With DFT-PBEsol, we obtain for CaLaAsTe in R3m a V/N of 29.9 Å³/atom.

With DFT-r2SCAN, we obtain for Mg2NbPd3 in P4/mmm ((100) plane strained biaxially by +2%) a V/N of 16.2 Å³/atom.

Calculations on KNaCu2Se2 in P-3m1 with PET-OMat-S (machine-learned potential) yield a V/N of 22.6 Å³/atom.

Calculations on HfNi2Si2 in I4/mmm (under uniaxial strain of +2% in the [001] direction) with MS-B86bl yield a calculated E_g of 0.00 eV.

With MACE-MPA-0 (machine-learned potential), we obtain for AgInAu2Sn2 in R3m a polycrystalline shear modulus in the Voigt-Reuss-Hill approximation of 11.19 GPa, a Young's modulus E in the Hill approximation of 31.59 GPa, a single-crystal elastic constant C11 of 75.13 GPa, a single-crystal elastic constant C12 of 53.16 GPa, a single-crystal elastic constant C13 of 49.44 GPa and a single-crystal elastic constant C33 of 77.89 GPa.

With PET-MAD-S 1.6 (machine-learned potential), we obtain for AgSn2Te3 in Immm a formation energy of -0.21 eV atom⁻¹.

With MS-PBEl, we obtain for Mg2RuGa3 in R-3m ((0001) plane strained biaxially by -3%) a V/N of 15.7 Å³/atom.

With rev-vdW-DF2, we obtain for Mg3La in P6_3/mmc a density of states N(E) averaged over approximately E_F ± 0.2 eV of 0.882 states/eV per atom.

Calculations on In5Ga2Sb3As4 in R3m with PET-OMAD-S (machine-learned potential) yield a formation energy of -0.13 eV atom⁻¹.

With LDA (VWN), we obtain for CaPt3B in P-6m2 a density of states N(E) averaged over approximately E_F ± 0.2 eV of 0.150 states/eV per atom.

Calculations on CsRbS in P63/mmc with DFT-r2SCAN yield an electron effective mass of 0.32 mₑ.

Calculations on Ca4P2HI in R-3m with DFT-r2SCAN yield a static dielectric constant ε_0 of 21.7.